DFT (LDA) gives BaSr2CaSb2O in I4mm a computed band-gap energy of 1.02 eV.
HSEsol gives B₂CS (110) in I4̄2d, tetragonal (5.8-Å-thick slab) an ionization potential of 5.77 eV.
TM predicts that TaFe in Pm3̄m, cubic has a D(E) averaged from about 0.4 eV below to about 0.4 eV above EF of 0.762 states/eV per atom, a degree of spin polarisation around EF of 62.18 % and a maximum local spin moment of 1.219 Bohr magnetons.
r2SCAN+D3(BJ) gives Tl at the Ga position in ZrAuGaSn in Pmmm, orthorhombic (substituted fraction x = 1/8) a substitutional energy of 0.92 eV.
MS2 gives BaSrMgS₂I₂ in I4mm, tetragonal a ΔE_mix vs. I4/mmm Ba₂MgS₂I₂ and I4/mmm Sr₂MgS₂I₂ of 1.034 meV per atom.
DFT (r2SCAN) predicts that La₃YIn₄ in P4/mmm, tetragonal has an a of 3.873 angstrom and a c-axis lattice parameter of 15.89 angstrom.
DFT (r2SCAN) gives a neutral Co-on-Ge antisite in spinel Co₂GeO₄ (28-atom supercell) (remark: doubtful: the run may have ended in a false, metastable or unconverged electronic or spin state) a D(E) averaged from about 0.4 eV below to about 0.4 eV above EF of 0.450 states/eV per atom and a degree of spin polarisation around EF of -97.27 %.
DFT (r2SCAN) predicts that Zr₄SiC₂P (112̄0) in P6̄m2, hexagonal (8.4-Å-thick slab) has a workfunction of 3.06 eV.